DFT results

With r2SCAN+rVV10, we obtain for the iron–oxygen vacancy pair (Fe on the Ti site) located at the 180° (110) domain boundary in tetragonal PbTiO3 (a and b fixed to SrTiO3, charge state +1, defect sites at (0.5, 0.5, 0.5) and (0.5, 0.5, 0) in the non-polar parent cell, 91 Å² of wall per defect) a shortest iron bond at the most stable domain-wall position of 1.91 angstrom, a Bader charge on Fe at the lowest-energy domain-wall site of 1.80 e, a magnetic moment of Fe (at its best place at the wall) of 4.01 μB, a shortest bond length of Fe in the energetically favoured domain of 1.94 angstrom, a Bader charge of Fe in its preferred domain of 1.80 e and a magnetic moment of Fe (in its preferred domain) of 4.02 μB.